Ga vacancy near the interface of coherently strained Al0.5Ga0.5N on GaN(0001), d = 3.6 Å from interface 1 into GaN, (0001) Ga-face of GaN abutting Al0.5Ga0.5N, NN: 4 N
functional: HSE06 hybrid DFT
remark: one site in one model; a broken-symmetry spin state
net spin magnetic moment in charge state +1: 0.00 μ_B
d(N–N), shortest across the vacancy in the +1 charge state: 3.59 Å
largest Hirshfeld-projected spin on any one atom, an N atom, charge state +1: 0.76 μ_B

O vacancy in the vicinity of the a-SiO2/a-ZrO2 interface, at a depth of 0.3 Å in amorphous SiO2 from interface 2, with 1 Si and 2 Zr nearest neighbors
functional: HSE06 hybrid DFT
remark: one site in one model
net spin magnetic moment in charge state 0: 0.00 μ_B
shortest distance between neighboring atoms across the vacancy, Si-Zr, charge state 0: 2.86 Å

oxygen interstitial close to the amorphous HfO2/amorphous InGaZn4O7 interface, depth 1.6 Å in amorphous HfO2 measured from interface 2, 1 O bonds in the +2 charge state, 1 Hf + 1 In + 2 Zn bonds in the -2 charge state
functional: HSE06 hybrid DFT
remark: one site in one model; the defect moves or rebonds away from this site; its depth differs with its charge
net spin magnetic moment in charge state -2: 0.00 μ_B
minimum bond length at the O atom (O–Hf bond), charge state -2: 1.991 Å
intrinsic atomic orbital (IAO) partial charge of O in charge state -2: -1.00 e

interstitial O near the interface of amorphous HfO2 on amorphous Al2O3, 1.7 Å into the amorphous Al2O3 from interface 1, bonded to 2 Al + 1 Hf at charge +2, bonded to 3 Al at charge -2
functional: HSE06 hybrid DFT
remark: one site in one model; the defect moves or rebonds away from this site; its depth differs with its charge
net spin magnetic moment in charge state +1: 1 μ_B
minimum bond length at the O atom (O–Al bond), charge state +1: 1.809 Å
intrinsic atomic orbital (IAO) partial charge of O in charge state +1: -0.83 e
largest Hirshfeld-projected spin on any one atom, an O atom, charge state +1: 0.47 μ_B

Ge on Si's site near the interface of pseudomorphic Si0.5Ge0.5 on Si(001), 7.5 Å into the Si from interface 1, at a site bonded to 4 Si
functional: HSE06 hybrid DFT
remark: one site in one model
net spin magnetic moment in charge state 0: 0.00 μ_B
minimum bond length at the Ge atom (Ge–Si bond), charge state 0: 2.393 Å
intrinsic atomic orbital (IAO) partial charge of Ge in charge state 0: -0.09 e

one N atom on suspended graphene with a hexagonal hexavacancy whose 6 edge carbons are substituted with O, in the landing configuration
functional: RPBE-D3(0) on r2SCAN+rVV10 geometries
remark: bonds of the sheet break open
net magnetic moment: 0.00 μ_B

O vacancy plus H close to the interface between orthorhombic-phase Hf0.5Zr0.5O2(100) and amorphous SiO2, 3.0 Å beyond interface 1, inside orthorhombic Hf0.5Zr0.5O2
functional: HSE06 hybrid DFT
remark: one site in one model
net spin magnetic moment in charge state 0: 1 μ_B
minimum bond length at the H atom (H–Hf bond), charge state 0: 2.025 Å
intrinsic atomic orbital (IAO) partial charge of H in charge state 0: -0.32 e
largest Hirshfeld-projected spin on any one atom, an Zr atom, charge state 0: 0.58 μ_B

near-interface oxygen interstitial in a-SiO2/ML-MoS2, 0.2 Å into the monolayer MoS2 from interface 1, bonded to 1 S at charge 0, bonded to 1 S at charge -2
functional: HSE06+D3(BJ)
remark: one site in one model
net spin magnetic moment in charge state -2: 0.00 μ_B
minimum bond length at the O atom (O–S bond), charge state -2: 1.500 Å
intrinsic atomic orbital (IAO) partial charge of O in charge state -2: -0.89 e

one F atom on free-standing graphene with one O_4V_2 centre (a divacancy whose 4 rim atoms are O), at the penetration transition state
functional: RPBE-D3(0) on r2SCAN+rVV10 geometries
remark: the spin state depends on the k-mesh
net magnetic moment: 0.35 μ_B

O vacancy with added Cl near the SiO2/Si(001) interface (model 2), 0.8 Å from interface 1 on the Si side
functional: HSE06 hybrid DFT
remark: one site in one model
net spin magnetic moment in charge state +1: 0.00 μ_B
minimum bond length at the Cl atom (Cl–Si bond), charge state +1: 2.229 Å
intrinsic atomic orbital (IAO) partial charge of Cl in charge state +1: -0.12 e

Ga-site vacancy near the interface of Al2O3 on GaAs(001) terminated by Ga, interface 1 (Al2O3 on the upper cation-terminated (001) face of GaAs), 6.1 Å into GaAs, bonded to 4 As
functional: HSE06 hybrid DFT
remark: one site in one model; the defect moves or rebonds away from this site
net spin magnetic moment in charge state +1: 0.00 μ_B
d(As–As), shortest across the vacancy in the +1 charge state: 2.48 Å

near-interface Ga vacancy, SiO2 on the polar faces of GaN, d = 3.3 Å from interface 1 into GaN, (0001) Ga-face of GaN abutting SiO2, NN: 4 N
functional: HSE06 hybrid DFT
remark: one site in one model
net spin magnetic moment in charge state -3: 0.00 μ_B
d(N–N), shortest across the vacancy in the -3 charge state: 3.45 Å

atomic La incorporated interstitially in silicon-rich a-SiN:H ([H] = 13 at.%), q = +1, mean over supercells
functional: r2SCAN meta-GGA
remark: the glass is a bond-switching model
transition-state total magnetic moment for migration: 0.0 μ_B
first-neighbor distance of La at the saddle point for migration: 2.17 Å
deformation energy of the glass at the diffusion transition state: 5.39 eV

O-site N near the a-Al2O3/a-InGaZnO4 interface, d = 0.6 Å from interface 2 into a-InGaZnO4, first shell 1 Al / 1 Ga / 1 In
functional: HSE06 hybrid DFT
remark: one site in one model
net spin magnetic moment in charge state +2: 1 μ_B
minimum bond length at the N atom (N–O bond), charge state +2: 1.327 Å
intrinsic atomic orbital (IAO) partial charge of N in charge state +2: -0.26 e
largest Hirshfeld-projected spin on any one atom, an N atom, charge state +2: 0.61 μ_B

an O vacancy with added 2 H near the interface of HfO2/SiO2 on Si0.75Ge0.25(001) strained to Si, 1.3 Å into the amorphous SiO2 from interface 1, the upper (001) face of Si0.75Ge0.25 against SiO2
functional: HSE06 hybrid DFT
remark: one site in one model
net spin magnetic moment in charge state 0: 0.00 μ_B

one Si atom on free-standing pristine monolayer 1H-WSe2, where it lands
functional: rev-vdW-DF2 on r2SCAN+rVV10 geometries
net magnetic moment: 2 μ_B

interstitial Zn near the interface of amorphous Al2O3 on amorphous InGa3Zn2O8, 5.8 Å into the amorphous InGa3Zn2O8 from interface 1, bonded to 3 O at charge +2
functional: HSE06 hybrid DFT
remark: one site in one model
net spin magnetic moment in charge state +2: 0.00 μ_B
minimum bond length at the Zn atom (Zn–O bond), charge state +2: 1.850 Å
intrinsic atomic orbital (IAO) partial charge of Zn in charge state +2: 1.49 e

V_O with added F near the a-Al2O3/a-SiO2 interface, d_int = 0.5 Å (in a-SiO2, from interface #1)
functional: HSE06 hybrid DFT
remark: one site in one model
net spin magnetic moment in charge state -1: 0.00 μ_B
minimum bond length at the F atom (F–Si bond), charge state -1: 1.567 Å
intrinsic atomic orbital (IAO) partial charge of F in charge state -1: -0.50 e

O dangling bond (backed by three Hf) with F in place of the O near the interface of amorphous HfO2 on monolayer WS2, d_int = 1.5 Å (in a-HfO2, from interface #2)
functional: HSE06+D3(BJ)
remark: one site in one model
net spin magnetic moment in charge state 0: 0.00 μ_B
minimum bond length at the F atom (F–Hf bond), charge state 0: 2.110 Å
intrinsic atomic orbital (IAO) partial charge of F in charge state 0: -0.52 e

Ni on Si's site near the interface of pseudomorphic Si0.75Ge0.25 on Si(001), 2.1 Å from interface 1 on the Si0.75Ge0.25 side, site with 4 Si neighbors
functional: HSE06 hybrid DFT
remark: one site in one model
net spin magnetic moment in charge state +1: 1 μ_B
minimum bond length at the Ni atom (Ni–Si bond), charge state +1: 2.263 Å
intrinsic atomic orbital (IAO) partial charge of Ni in charge state +1: 0.37 e
largest Hirshfeld-projected spin on any one atom, an Ni atom, charge state +1: 0.27 μ_B

In-site vacancy near the interface of HfO2 atop In-terminated InAs(001), site bound to 2 As and 2 O in InAs, 1.0 Å from interface 2, where its lower cation-terminated (001) face meets HfO2
functional: HSE06 hybrid DFT
remark: one site in one model; the defect moves or rebonds away from this site
net spin magnetic moment in charge state +1: 0.00 μ_B
shortest distance between neighboring atoms across the vacancy, O-As, charge state +1: 1.77 Å

Cu interstitial defect near the interface between SiO2 and the underlying Si3N4, 0.5 Å into the amorphous SiO2 from interface 2, bonded to 2 N + 2 O at charge +2, bonded to 1 N + 1 O + 2 Si at charge -1
functional: HSE06 hybrid DFT
remark: one site in one model; its depth differs with its charge
net spin magnetic moment in charge state +1: 0.00 μ_B
minimum bond length at the Cu atom (Cu–O bond), charge state +1: 1.965 Å
intrinsic atomic orbital (IAO) partial charge of Cu in charge state +1: 0.74 e

Ga on Si's site near the interface of Si3N4 on the polar faces of GaN, 5.0 Å into the amorphous Si3N4 from interface 2, the N face, (000-1), of GaN against Si3N4, at a site bonded to 4 N
functional: HSE06 hybrid DFT
remark: one site in one model
net spin magnetic moment in charge state +1: 0.00 μ_B
minimum bond length at the Ga atom (Ga–N bond), charge state +1: 1.868 Å
intrinsic atomic orbital (IAO) partial charge of Ga in charge state +1: 0.90 e

missing O atom with N added near the Al2O3/4H-SiC(0001) interface, 0.8 Å inside the amorphous Al2O3 layer from interface 1, which it forms with the Si face ((0001)) of 4H-SiC
functional: HSE06 hybrid DFT
remark: one site in one model
net spin magnetic moment in charge state +1: 0.00 μ_B
minimum bond length at the N atom (N–C bond), charge state +1: 1.645 Å
intrinsic atomic orbital (IAO) partial charge of N in charge state +1: -0.80 e

V_O near the SiO2/relaxed Si0.25Ge0.75(001) interface, layer: amorphous SiO2, distance from interface 2: 0.5 Å, bonded atoms: 2 Si
functional: HSE06 hybrid DFT
remark: one site in one model
net spin magnetic moment in charge state 0: 0.00 μ_B
d(Si–Si), shortest across the vacancy in the 0 charge state: 2.41 Å

germanium vacancy (V_Ge) near the interface of SiO2 with (110)-oriented Si0.75Ge0.25 biaxially strained to match silicon, in the Si0.75Ge0.25, 6.8 Å away from interface 1, site bonded to 1 germanium and 3 silicon atoms
functional: HSE06 hybrid DFT
remark: one site in one model
net spin magnetic moment in charge state +1: 1 μ_B
shortest distance between neighboring atoms across the vacancy, Si-Ge, charge state +1: 2.98 Å
largest Hirshfeld-projected spin on any one atom, an Si atom, charge state +1: 0.44 μ_B

Al_Si substitutional defect near the SiO2/Al0.25Ga0.75N interface, polar-face model, 5.9 Å into the a-SiO2 layer from interface 1 with the (0001) metal face of Al0.25Ga0.75N, bonded to 4 O
functional: HSE06 hybrid DFT
remark: one site in one model
net spin magnetic moment in charge state -1: 0.00 μ_B
minimum bond length at the Al atom (Al–O bond), charge state -1: 1.717 Å
intrinsic atomic orbital (IAO) partial charge of Al in charge state -1: 1.41 e

O-site C with added H close to the a-HfO2/a-InGaZnO4 interface, d_int = 0.9 Å (in a-InGaZnO4, from interface #1)
functional: HSE06 hybrid DFT
remark: one site in one model
net spin magnetic moment in charge state 0: 1 μ_B
largest Hirshfeld-projected spin on any one atom, an C atom, charge state 0: 0.61 μ_B

O vacancy near the interface of Hf0.5Zr0.5O2/SiO2 on Si(001), 4.6 Å into the amorphous Hf0.5Zr0.5O2 from interface 2, the first interface of SiO2 with Hf0.5Zr0.5O2, at a site bonded to 2 Hf + 1 Zr
functional: HSE06 hybrid DFT
remark: one site in one model
net spin magnetic moment in charge state +2: 0.00 μ_B
shortest distance between neighboring atoms across the vacancy, Zr-Hf, charge state +2: 3.76 Å

oxygen interstitial close to the amorphous HfO2/amorphous InGa3Zn2O8 interface, interface 1, depth 3.1 Å into a-HfO2, CN(Hf) = 1 and CN(O) = 2 for charge +2, CN(Hf) = 4 for charge -2
functional: HSE06 hybrid DFT
remark: one site in one model; the defect moves or rebonds away from this site
net spin magnetic moment in charge state +1: 1 μ_B
minimum bond length at the O atom (O–Hf bond), charge state +1: 1.938 Å
intrinsic atomic orbital (IAO) partial charge of O in charge state +1: -0.76 e
largest Hirshfeld-projected spin on any one atom, an O atom, charge state +1: 0.57 μ_B

an Al vacancy near the interface of pseudomorphic Al0.25Ga0.75N on GaN(0001), 1.0 Å into the Al0.25Ga0.75N from interface 2, the N face, (000-1), of GaN against Al0.25Ga0.75N, at a site bonded to 4 N
functional: HSE06 hybrid DFT
remark: one site in one model; the defect moves or rebonds away from this site
net spin magnetic moment in charge state +2: 1 μ_B
d(N–N), shortest across the vacancy in the +2 charge state: 1.42 Å
largest Hirshfeld-projected spin on any one atom, an N atom, charge state +2: 0.42 μ_B

interstitial Si near the interface of Si4O5N2 on Si(001), 1.2 Å into the Si from interface 1, bonded to 1 N + 1 O + 1 Si at charge +2, bonded to 1 N + 3 Si at charge 0
functional: HSE06 hybrid DFT
remark: one site in one model
net spin magnetic moment in charge state +1: 1 μ_B
minimum bond length at the Si atom (Si–N bond), charge state +1: 1.745 Å
intrinsic atomic orbital (IAO) partial charge of Si in charge state +1: 0.38 e
largest Hirshfeld-projected spin on any one atom, an Si atom, charge state +1: 0.24 μ_B